Simulation summary

Compound  System  Method  Remark  r(La_attacked–O_leaving) [Å]  Distance between the attacked La and the F of the molecule [Å]  F–H distance (F from the molecule, H the transferred atom) [Å]  d(O_leaving–H_transferred) [Å]
LaAlO3 (amorphous)  reaction La-O + HF → La-F + H-O of one molecule with one La-O bond, at one 2.53 Å bond picked for a low transition state, with the attacked La bonded to 6 O, and the leaving O to 1 Al and 3 La at angles of 96°, 98° and 174° to the bond, in the product  r²SCAN+rVV10  a learned potential made the glass; other bonds change too; the molecule falls apart with no barrier; the attacked bond doesn't fully break  2.87  2.62  1.78  0.98